{"formula": "α-cristobalite SiO2(101) with a single-silanol surface concentration of 4.9 × 10¹⁴ cm⁻²", "case": "reaction Si-O-H* + SiMe3(NMe2) → Si-O-SiMe3* + HNMe2 (next cycle's ligand exchange; following O-H* + SiCl4 → O-SiCl3* + HCl and then O-SiCl3* + H2O → O-SiCl2(OH)* + HCl and then O-SiCl2(OH)* + H2O → O-SiCl(OH)2* + HCl and then O-SiCl(OH)2* + H2O → O-Si(OH)3* + HCl; the grafted Si is bonded to one O of the surface), periodic cell with a 1.63 nm² cross section", "xc": "r²SCAN+rVV10", "remark": "not checked against measurements", "reactant adsorption energy (negative if bound) [eV]": -0.97, "net energy change from isolated reactants to isolated products [eV]": -0.99, "net energy change from isolated reactants to isolated products at the most favorable site examined [eV]": -1.06, "pre-desorption reaction energy E_rxn (vs. separated reactants) [eV]": -1.33, "desorption energy of the gas-phase product [eV]": 0.34}
{"formula": "fluorinated TiO2 anatase (101), 5.2 terminal and 5.2 bridging F atoms per nm²", "case": "etch step *TiF2 + HF(g) → *TiF2-F + H (on 1 O) (HF splitting its H-F bond), periodic slab with a lateral area of 1.16 nm²", "xc": "rev-vdW-DF2//r²SCAN+rVV10", "remark": "not checked against measurements", "reactant adsorption energy (negative if bound) [eV]": -0.20, "product energy relative to the separated reactants [eV]": 0.54}
{"formula": "fluorinated α-Al2O3(0001) with 10.2 F/nm²", "case": "ligand transfer F* + Zn(CH3)2 → CH3* + ZnF(CH3), which hands CH3 to a top Al atom (originally bonded to 2 O and 2 F), lateral cell area of 1.37 nm²", "xc": "HSE06-D3(BJ)//r²SCAN+rVV10", "remark": "not checked against measurements; the starting site has a lower form", "adsorption energy before reaction (negative if bound) [eV]": -0.67, "energy of reaction between the separated reactants and the separated products [eV]": 0.50, "energy of the adsorbed product state with respect to the separated reactants [eV]": -0.61, "product desorption energy [eV]": 1.10}
{"formula": "hydroxylated rutile-SnO2(110) carrying 4.7 terminal OH nm⁻² and 4.7 bridging OH nm⁻²", "case": "reaction O-H* + Ti(NMe2)4 → O-Ti(NMe2)3* + HNMe2 (first ligand exchange), 1.29 nm² slab cell", "xc": "HSE06-D3(BJ)//r²SCAN+rVV10", "remark": "not checked against measurements; charge probably enters the slab's conduction band, so it's sensitive to the k-mesh and method; sensitive to the slab's thickness", "adsorption energy before reaction (negative if bound) [eV]": -0.91}
{"formula": "bare Ge(001)-2×1 surface", "case": "reaction GeH3SiH3(g) → GeH2SiH3* + H* (dissociative adsorption) at neighbouring atoms of two dimers in one row (bare Ge and bare Ge), 2.56 nm² slab cell", "xc": "HSE06-D3(BJ)//r²SCAN+rVV10", "remark": "not checked against measurements", "adsorption energy before reaction (negative if bound) [eV]": -0.78, "reaction energy from separated reactants to product [eV]": -1.75}
{"formula": "hydroxylated monoclinic HfO2(-111) surface with terminal and bridging OH densities of 2.3 and 2.3 nm⁻², respectively", "case": "reaction O-H* + Cu(hfac)2 → O-Cu(hfac)* + Hhfac (first ligand exchange), 1.31 nm² slab cell", "xc": "r²SCAN+rVV10", "remark": "not checked against measurements; a bond of the adsorbed molecule has already changed", "adsorption energy before reaction (negative if bound) [eV]": -2.68}
{"formula": "Si(100)-(2×1), with one H on each dimer atom", "case": "etch step Br2(g) → Br (held as an anion, near the surface but with no covalent bond to it) + Br (on a further Si and a further Si), with the surface's Si-Si parted (the first reaction of Br2 near the Si-Si back bond of (*Si)2(*SiH)SiBr), 1.18 nm² cell", "xc": "r²SCAN+rVV10", "remark": "not checked against measurements", "reactant adsorption energy (negative if bound) [eV]": -0.36, "product energy relative to the separated reactants [eV]": -0.04}
{"formula": "β-Si3N4(0001) surface with 6.0 OH/nm² and 6.0 NH/nm²", "case": "reaction O-H* + AlMe3 → O-AlMe2* + CH4 (first ligand exchange), periodic cell with a 1.50 nm² cross section", "xc": "HSE06-D3(BJ)//r²SCAN+rVV10 with a ωB97M-V cluster correction", "remark": "not checked against measurements", "reactant adsorption energy (negative if bound) [eV]": -1.20, "net energy change from isolated reactants to isolated products [eV]": -2.04, "pre-desorption reaction energy E_rxn (vs. separated reactants) [eV]": -2.32, "desorption energy of the gas-phase product [eV]": 0.28}
{"formula": "clean m-ZrO2 (001) surface", "case": "etch step CH3F(g) → CH3 (on 1 O) + F (on 2 Zr) (CH3F breaking its C-F bond), periodic slab with a lateral area of 1.07 nm²", "xc": "rev-vdW-DF2//r²SCAN+rVV10", "remark": "not checked against measurements; the surface is metastable, as it has a lower form", "reactant adsorption energy (negative if bound) [eV]": -0.73, "product energy relative to the separated reactants [eV]": -2.44}
{"formula": "(100)-(2×1) Si0.5Ge0.5 with one Cl on each dimer atom", "case": "etch step (*Ge)(*Si)(*SiCl)GeCl + Cl(g) → (*Ge)(*SiCl)GeCl2 + *Si• (Cl• breaking the Ge-Si back bond, from the Ge side), at a site where one Ge atom starts bonded to Cl at 2.16, Si at 2.41, Si at 2.47, Ge at 2.44 Å, 1.22 nm² cell", "xc": "r²SCAN+rVV10", "remark": "not checked against measurements; one random arrangement of the alloy; without the halogen atom's spin-orbit coupling", "adsorption energy before reaction (negative if bound) [eV]": -0.30}
{"formula": "TiN(111) surface with every next-layer N site occupied by NH", "case": "reaction N-H* + AlMe3 → N-AlMe2* + CH4 (first ligand exchange), 0.93 nm² slab cell", "xc": "RPBE//r²SCAN+rVV10", "remark": "not checked against measurements", "adsorption energy before reaction (negative if bound) [eV]": 0.26, "E(separated products) − E(separated reactants) [eV]": -1.09, "pre-desorption reaction energy, from separated reactants to adsorbed products [eV]": -0.95, "desorption energy of the gaseous product [eV]": -0.14}
{"formula": "F-terminated wurtzite ZnO(10-10) with 11.9 F/nm²", "case": "ligand transfer F* + BFCl2 → Cl* + BF2Cl, which hands Cl to a top Zn atom (originally bonded to 4 F and 1 O), lateral cell area of 1.34 nm²", "xc": "rev-vdW-DF2//r²SCAN+rVV10", "remark": "not checked against measurements; the surface is metastable, as it has a lower form", "adsorption energy before reaction (negative if bound) [eV]": -0.86, "energy of reaction between the separated reactants and the separated products [eV]": -1.11, "energy of the adsorbed product state with respect to the separated reactants [eV]": -1.83, "product desorption energy [eV]": 0.72}